Computed values

With PBEsol, we obtain for TaW2O8 (tantalum tungsten oxide) (Amm2, no. 38) a D(E) averaged from about 0.4 eV below to about 0.4 eV above E_F of 0.196 states/eV per atom. Calculations on Ta5MoC6 (tantalum molybdenum carbide) (C2/m, no. 12) with PBE yield a D(E) averaged from about 0.4 eV below to about 0.4 eV above E_F of 0.346 states/eV per atom. With PBEsol, we obtain for C14 Laves phase NbFe2 ((0001)-plane biaxial strain: +2%) a D(E) averaged from about 0.4 eV below to about 0.4 eV above E_F of 1.412 states/eV per atom, a spin polarization near the Fermi level of -5.56 % and a largest local magnetic moment (spin contribution) of 1.416 μ_B. Calculations on TiV2NbO8 (titanium vanadium niobium oxide) (Pmmm, no. 47) (-1.6% [100] uniaxial strain) with PBE yield a D(E) averaged from about 0.4 eV below to about 0.4 eV above E_F of 0.479 states/eV per atom, a spin polarization near the Fermi level of 74.22 %, a largest local magnetic moment (spin contribution) of 1.241 μ_B, a strain-induced change in total energy of 2.675 meV/atom and a σ_uniaxial (tensile > 0) of -4.668 GPa. With PBEsol, we obtain for WGeSi (P4mm, no. 99) a D(E) averaged from about 0.4 eV below to about 0.4 eV above E_F of 0.191 states/eV per atom. Calculations on NiGe2 (nickel germanide) (Cmce, no. 64) ((001)-plane biaxial strain: +2%) with SCAN yield a D(E) averaged from about 0.4 eV below to about 0.4 eV above E_F of 0.372 states/eV per atom. With PBEsol, we obtain for MnPdNi2 (Pmmm) (on the lattice of MnFeNi2) a D(E) averaged from about 0.4 eV below to about 0.4 eV above E_F of 1.117 states/eV per atom and a largest local magnetic moment (spin contribution) of 2.752 μ_B. With WC, we obtain for CoPd3Si8 (cobalt palladium silicide) (Cmmm, no. 65) (same cell size and shape as CoNi3Si8) a D(E) averaged from about 0.4 eV below to about 0.4 eV above E_F of 0.156 states/eV per atom. Calculations on intermetallic LaCeCu2Sn2 (P-6m2, no. 187) with RPBE (remark: doubtful) yield a D(E) averaged from about 0.4 eV below to about 0.4 eV above E_F of 1.209 states/eV per atom and a spin polarization near the Fermi level of 50.79 %. With WC, we obtain for Ti2Nb3CrN6 (titanium niobium chromium nitride) (P3m1, no. 156) (-2% [11-20] uniaxial strain) a D(E) averaged from about 0.4 eV below to about 0.4 eV above E_F of 0.413 states/eV per atom, a spin polarization near the Fermi level of -1.22 % and a largest local magnetic moment (spin contribution) of 2.174 μ_B. Calculations on HfTiN2 (P3m1) with optB86b-vdW yield a D(E) averaged from about 0.4 eV below to about 0.4 eV above E_F of 0.377 states/eV per atom. Calculations on MgNi2P (Pnma) (-0.5% uniaxial strain along [001]) with r2SCAN yield a D(E) averaged from about 0.4 eV below to about 0.4 eV above E_F of 0.364 states/eV per atom. With WC, we obtain for Cr3Hf2ZrN6 (chromium hafnium zirconium nitride) (Amm2, no. 38) (12 GPa) a D(E) averaged from about 0.4 eV below to about 0.4 eV above E_F of 0.303 states/eV per atom, a spin polarization near the Fermi level of 0.47 % and a largest local magnetic moment (spin contribution) of 2.548 μ_B. With PBEsol, we obtain for WS3 (tungsten sulfide) (Imma, no. 74) a D(E) averaged from about 0.4 eV below to about 0.4 eV above E_F of 0.541 states/eV per atom. With PBE, we obtain for HfZrNbN3 (hafnium zirconium niobium nitride) (P-3m1, no. 164) a D(E) averaged from about 0.4 eV below to about 0.4 eV above E_F of 0.338 states/eV per atom. Calculations on Hf5ZrN6 (hafnium zirconium nitride) (P2/m, no. 10) with PBE yield a D(E) averaged from about 0.4 eV below to about 0.4 eV above E_F of 0.292 states/eV per atom.